Simulation summary

Ir in Fm-3m, freestanding 1.11-nm-thick (111)-oriented thin film, thickness: 5 atomic layers, top-side adsorbate: ordered O at 7.8 atoms/nm², temperature: 300 K, transport direction: [10-1] / RPBE on rescaled r2SCAN geometries (remark: not checked against measurements) / ballistic conductance per width (Fermi level shifted by -0.2 eV) 20.5 G₀/nm / ballistic conductance per width (Fermi level shifted by -0.1 eV) 20.8 G₀/nm / ballistic conductance per width (Fermi level shifted by +0.1 eV) 19.5 G₀/nm / ballistic conductance per width (Fermi level shifted by +0.2 eV) 17.8 G₀/nm